First-principles data

compound, symmetry, functional, result
CoRu2, P-62m, r2SCAN+rVV10, density of states within about 0.2 eV of the Fermi level 1.148 states/eV per atom
Al3PAs2, P3m1, LDA, energy of formation -0.5 eV per atom